{"formula": "InGaAsN", "sg": "Pmm2", "xc": "SevenNet-0 (machine-learned potential)", "formation energy referenced to the P-4m2 phases of InGaN2 and InGaAs2 [meV per atom]": 234.9}